* Cu2GeTe3 (Imm2, #44), (0 1 0) face, 6.3-Å-thick slab: DFT-PBEsol surface energy per unit area 0.39 J/m2
* SnPd5Se (P4/mmm, #123), neutral Va_Pd (12-fold site), cell size N_atoms = 28: DFT (LDA) electronic DOS in a window of about ±0.4 eV centered on the Fermi energy 0.599 states/eV per atom
* Mn3Fe (I4/mmm), (100) surface, 3.5 Å film: DFT-PBEsol (remark: doubtful) electronic DOS in a window of about ±0.2 eV centered on the Fermi energy 1.074 states/eV per atom, spin polarization around the Fermi energy -34.61 %, maximum local spin moment 3.738 μB
* W3Ti2N5 (P-6m2, #187), B_N (site 2 of 3), 1/20 substitution: DFT-r2SCAN electronic DOS in a window of about ±0.4 eV centered on the Fermi energy 0.247 states/eV per atom